At the DFT (r2SCAN) level, LiCaSi2 in Pnma (r2SCAN structure, axes b < a < c) shows an areal ballistic conductance for transport normal to the (001) plane of 0.193 ×10¹⁵ S/m², an areal ballistic conductance for transport normal to the (100) plane of 0.212 ×10¹⁵ S/m², an areal ballistic conductance for transport normal to the (010) plane of 0.368 ×10¹⁵ S/m², an areal ballistic conductance for transport normal to the (110) plane of 0.359 ×10¹⁵ S/m², an areal ballistic conductance for transport normal to the (101) plane of 0.204 ×10¹⁵ S/m² and an areal ballistic conductance for transport normal to the (011) plane of 0.356 ×10¹⁵ S/m².
According to DFT (r2SCAN), orthorhombic LaCoAl<sub>4</sub> intermetallic in Pmma, no. 51 (structure optimized with r2SCAN, axes chosen so that a > c > b) has an areal ballistic conductance for transport normal to the (111) plane of 0.117 ×10¹⁵ S/m².
According to LAK, hexagonal YAuIn intermetallic in P-62m, no. 189 (crystal structure from r2SCAN) has an areal ballistic conductance for transport normal to the (0001) plane of 0.503 ×10¹⁵ S/m², an areal ballistic conductance for transport normal to the (10-10) plane of 0.145 ×10¹⁵ S/m², an areal ballistic conductance for transport normal to the (11-20) plane of 0.141 ×10¹⁵ S/m² and an areal ballistic conductance for transport normal to the (10-11) plane of 0.454 ×10¹⁵ S/m².
According to r²SCAN+SOC, tetragonal lanthanum indium germanide (La<sub>3</sub>In<sub>4</sub>Ge) in I4/mcm, no. 140 (crystal structure from r2SCAN) has an areal ballistic conductance for transport normal to the (001) plane of 0.243 ×10¹⁵ S/m², an areal ballistic conductance for transport normal to the (100) plane of 0.233 ×10¹⁵ S/m², an areal ballistic conductance for transport normal to the (110) plane of 0.231 ×10¹⁵ S/m², an areal ballistic conductance for transport normal to the (101) plane of 0.240 ×10¹⁵ S/m² and an areal ballistic conductance for transport normal to the (111) plane of 0.232 ×10¹⁵ S/m².
At the TASK level, vanadium aluminum carbide MAX phase (remark: not checked against measurements) shows an areal ballistic conductance for transport normal to the (0001) plane of 0.331 ×10¹⁵ S/m², an areal ballistic conductance for transport normal to the (10-10) plane of 0.762 ×10¹⁵ S/m², an areal ballistic conductance for transport normal to the (11-20) plane of 0.760 ×10¹⁵ S/m², an areal ballistic conductance for transport normal to the (10-11) plane of 0.753 ×10¹⁵ S/m² and an average Sharvin conductance per unit area over all plane orientations of 0.649 ×10¹⁵ S/m².
According to DFT (PBEsol), CsCl-type LaIn in Pm-3m (r2SCAN structure) (remark: the lattice has imaginary phonons at 295 K in one or more functionals) has an areal ballistic conductance for transport normal to the (001) plane of 0.251 ×10¹⁵ S/m², an areal ballistic conductance for transport normal to the (110) plane of 0.254 ×10¹⁵ S/m² and an areal ballistic conductance for transport normal to the (111) plane of 0.249 ×10¹⁵ S/m².
According to LAK, orthorhombic SrAuIn intermetallic in Pnma, no. 62 (r²SCAN meta-GGA geometry, axes labelled c, a, b from longest to shortest) has an areal ballistic conductance for transport normal to the (111) plane of 0.284 ×10¹⁵ S/m².
At the DFT (PBEsol) level, SrPd2Ge2 in I4/mmm (r2SCAN structure) shows an areal ballistic conductance for transport normal to the (001) plane of 0.623 ×10¹⁵ S/m², an areal ballistic conductance for transport normal to the (100) plane of 0.688 ×10¹⁵ S/m², an areal ballistic conductance for transport normal to the (110) plane of 0.661 ×10¹⁵ S/m², an areal ballistic conductance for transport normal to the (101) plane of 0.693 ×10¹⁵ S/m² and an areal ballistic conductance for transport normal to the (111) plane of 0.677 ×10¹⁵ S/m².
According to hybrid DFT (HSE06), α-Ta5Si3 in I4/mcm (r2SCAN structure) has an areal ballistic conductance for transport normal to the (001) plane of 0.441 ×10¹⁵ S/m², an areal ballistic conductance for transport normal to the (100) plane of 0.424 ×10¹⁵ S/m², an areal ballistic conductance for transport normal to the (110) plane of 0.432 ×10¹⁵ S/m², an areal ballistic conductance for transport normal to the (101) plane of 0.431 ×10¹⁵ S/m² and an areal ballistic conductance for transport normal to the (111) plane of 0.435 ×10¹⁵ S/m².
At the DFT (r2SCAN) level, orthorhombic NbIr intermetallic in Pmma, no. 51 (remark: not checked against measurements; the lattice has imaginary phonons at 295 K in one or more functionals) shows an areal ballistic conductance for transport normal to the (001) plane of 0.814 ×10¹⁵ S/m², an areal ballistic conductance for transport normal to the (100) plane of 0.697 ×10¹⁵ S/m², an areal ballistic conductance for transport normal to the (010) plane of 0.956 ×10¹⁵ S/m², an areal ballistic conductance for transport normal to the (110) plane of 0.966 ×10¹⁵ S/m², an areal ballistic conductance for transport normal to the (101) plane of 0.823 ×10¹⁵ S/m² and an areal ballistic conductance for transport normal to the (011) plane of 0.995 ×10¹⁵ S/m².
At the DFT (r2SCAN) level, tetragonal yttrium cobalt boride (YCo<sub>2</sub>B<sub>2</sub>) in I4/mmm, no. 139 (crystal structure from r2SCAN) shows an areal ballistic conductance for transport normal to the (001) plane of 0.665 ×10¹⁵ S/m², an areal ballistic conductance for transport normal to the (100) plane of 0.428 ×10¹⁵ S/m², an areal ballistic conductance for transport normal to the (110) plane of 0.476 ×10¹⁵ S/m², an areal ballistic conductance for transport normal to the (101) plane of 0.478 ×10¹⁵ S/m² and an areal ballistic conductance for transport normal to the (111) plane of 0.484 ×10¹⁵ S/m².
At the LAK level, B2 RuGa in Pm-3m (remark: not checked against measurements) shows an areal ballistic conductance for transport normal to the (001) plane of 1.22 ×10¹⁵ S/m², an areal ballistic conductance for transport normal to the (110) plane of 1.29 ×10¹⁵ S/m², an areal ballistic conductance for transport normal to the (111) plane of 1.30 ×10¹⁵ S/m² and an average Sharvin conductance per unit area over all plane orientations of 1.28 ×10¹⁵ S/m².
According to hybrid DFT (HSE06), tetragonal barium zinc silicide (BaZn<sub>2</sub>Si<sub>2</sub>) in I4/mmm, no. 139 (crystal structure from r2SCAN) has an areal ballistic conductance for transport normal to the (001) plane of 0.198 ×10¹⁵ S/m², an areal ballistic conductance for transport normal to the (100) plane of 0.264 ×10¹⁵ S/m², an areal ballistic conductance for transport normal to the (110) plane of 0.250 ×10¹⁵ S/m², an areal ballistic conductance for transport normal to the (101) plane of 0.258 ×10¹⁵ S/m² and an areal ballistic conductance for transport normal to the (111) plane of 0.249 ×10¹⁵ S/m².
According to LAK, B2 HfRu (crystal structure from r2SCAN) has an areal ballistic conductance for transport normal to the (001) plane of 0.295 ×10¹⁵ S/m², an areal ballistic conductance for transport normal to the (110) plane of 0.293 ×10¹⁵ S/m² and an areal ballistic conductance for transport normal to the (111) plane of 0.291 ×10¹⁵ S/m².
At the LAK level, BaIn2 in Imma (r2SCAN structure, axes a < b < c) shows an areal ballistic conductance for transport normal to the (111) plane of 0.122 ×10¹⁵ S/m².
According to r²SCAN+SOC, trigonal niobium subcarbide in P-3m1, no. 164 (crystal structure from r2SCAN) (remark: the lattice has imaginary phonons at 295 K in one or more functionals) has an areal ballistic conductance for transport normal to the (0001) plane of 0.302 ×10¹⁵ S/m², an areal ballistic conductance for transport normal to the (10-10) plane of 0.271 ×10¹⁵ S/m², an areal ballistic conductance for transport normal to the (11-20) plane of 0.268 ×10¹⁵ S/m² and an areal ballistic conductance for transport normal to the (10-11) plane of 0.287 ×10¹⁵ S/m².